{"formula": "acid hydrolysis of the Ge-Ge bond of Ge(GeH₃)₃-GeH₃ with H₃O⁺ in aqueous solution (germanium cluster model)", "case": "reactants plus 3 explicit H2O, etchant conc. 1 M, direct non-adduct route", "xc": "r2SCAN-D4/SMD//B3LYP-D4", "remark": "this method missed its lab check; the change with temperature is unreliable; ωB97M-V's barriers for Ge and SiGe are far above those from measured etch rates", "log10 of the reaction rate per bond in 1/s from the Eyring equation at 80 °C with 1 M etchant": -15.8, "log10 of the reaction rate per bond in 1/s from the Eyring equation at 160 °C with 1 M etchant": -12.1}